Compound  Symmetry  System  Theory  Remark  Result
trigonal Ru<sub>2</sub>Al<sub>3</sub>  P-3m1  -  Meep, on r2SCAN  -  image contrast of the mask's dense lines 99.0 %; best focus (BF) difference between two pitches on the photomask 6.4 nm
(211)-oriented tetragonal In<sub>4</sub>As<sub>3</sub>S surface  I-42m  -  r2SCAN+rVV10  -  E<sub>surf</sub> 0.51 J/m2
V3O7  C2/c  gap: own, wavelength: 589, thickness: 200  r2SCAN+U with independent particles and r2SCAN+U's gap, at long wavelengths  -  long-wavelength refractive index (IPA) 2.47; long-wavelength birefringence in the independent-particle approximation 0.098
triclinic SrGeO<sub>3</sub>  P-1  -  DFT-r2SCAN  -  magnetic moment 0.00 Bohr magnetons per atom
orthorhombic ordered Cd<sub>0.75</sub>Zn<sub>0.25</sub>O  Pmn2<sub>1</sub>  -  DFT-r2SCAN  -  largest eigenvalue of κ<sub>lat</sub> (r2SCAN, phonon BTE, T = 300 K) 8.20 W/m-K
(10-11)-oriented hexagonal Ta<sub>2</sub>Cr<sub>3</sub>Si surface  P6<sub>3</sub>/mmc  without spin polarization  DFT-r2SCAN  -  E<sub>surf</sub> 3.44 J/m2
(201)-oriented orthorhombic BiInTe surface  Pnma  -  DFT-r2SCAN  may be polar  E<sub>surf</sub> 0.38 J/m2
ScHf2N3  C2/m  -  r2SCAN+rVV10  -  theoretical band gap 0.00 eV
La<sub>3</sub>Sc<sub>2</sub>Ga<sub>3</sub>O<sub>12</sub> garnet  -  -  DFT-HSE06  -  theoretical direct band gap 5.04 eV; theoretical SOC-corrected band gap 5.01 eV; ρ<sub>calc</sub> 5.68 g/cm³; E<sub>hull</sub> (compound itself excluded from the hull) -46 meV atom⁻¹
orthorhombic YCu<sub>6</sub>In<sub>6</sub>  Immm  -  anisotropic Eliashberg theory in r2SCAN  -  anisotropic Migdal–Eliashberg critical temperature T<sub>c</sub> (r²SCAN, SOC-corrected where applicable) 0.0 K
monoclinic Cu<sub>2</sub>MgSiSe<sub>2</sub>S<sub>2</sub>  C2  -  r2SCANh  -  low-frequency dielectric constant 8.0
trigonal Bi<sub>2</sub>In<sub>2</sub>Se<sub>5</sub>  P3m1  -  r2SCAN+rVV10  -  volume per atom 29.3 Å³/atom